## amorphous Ta2O5 with 4.7 OH groups/nm², Ta atom (in C6H19N3OTa; bonded to 3 N and O, and to 2 O of the surface) of the adsorbed product of the step O-Ta(NMe2)4* + H2O → O-Ta(NMe2)3(OH)* + HNMe2 (earlier: Ta(NMe2)5 binds at O-H and loses NMe2 as HNMe2), adsorbate coverage of 0.79 per nm²
HSE06 ΔSCF on r2SCAN+rVV10 geometries results
remark: not checked against measurements; one small patch, and a learned potential made the glass; the surface is metastable, as it has a lower form; the product may have lower forms; less sure for a transition metal in a compound
Ta 4f7/2 binding energy shift with respect to the Ta atom bonded to 5 N in Ta(NMe2)5 vapour: 0.48 eV

## hydroxylated (0001) surface of α-Al2O3 with a bridging OH density of 15.3 nm⁻², Ta atom (in a molecule with no bond to the surface; bonded to 5 N) of intact adsorbed Ta(NMe2)5, adsorbate coverage of 0.73 per nm²
PBEsol ΔSCF on r2SCAN+rVV10 geometries results
remark: not checked against measurements; less sure for a transition metal in a compound
Ta 4f7/2 binding energy shift with respect to the Ta atom bonded to 5 N in Ta(NMe2)5 vapour: -0.70 eV

## clean (100) facet of the cubic polymorph of TaN (distorted structure), surface Ta atom (bonded to 5 N, and to Ga of the adsorbate; 0.7 Å below the adsorbate-free surface's top heavy atom) beside reacted GaCl3 (split into Cl2Ga (on Ta) and Cl (on Ta)), adsorbate coverage of 0.65 per nm²
r2SCAN ΔSCF on r2SCAN+rVV10 geometries results
remark: its lab check passed, but had no case like this; the thin slab distorts; the surface is metastable, as it has a lower form; the slab is probably too thin, so it may be 0.4 eV off; other products may be lower
ΔBE(Ta 4f7/2) vs. the substrate peak: -0.34 eV
Ta 4f7/2 CLS in the initial-state approximation, relative to the substrate peak: -0.44 eV
Ta 4f7/2 XPS shift due to final-state effects, measured from the substrate's own peak: 0.10 eV

## amorphous HfO2 with 6.7 OH groups/nm², Ta atom (bonded to 5 F, and to 2 O of the surface) of intact adsorbed TaF5, adsorbate coverage of 0.84 per nm²
HSE06 ΔSCF on r2SCAN+rVV10 geometries results
remark: not checked against measurements; one small patch, and a learned potential made the glass; less sure, as electrons probably drifted into a level that the hole pulls down; less sure for a transition metal in a compound
Ta 4f7/2 chemical shift referenced to the tantalum atom bonded to 5 F in the free TaF5 molecule: -3.28 eV